DFT results

According to hybrid DFT (HSE06), an O vacancy near the interface of amorphous ZrO2 on amorphous SiO2 (4.0 Å into the amorphous ZrO2 from interface 2, at a site bonded to 3 Zr) (remark: one site in one model; this method missed its lab check) has an isotropic 91Zr hyperfine parameter at the most spin-polarized atom in charge state +1 of -180.7 MHz.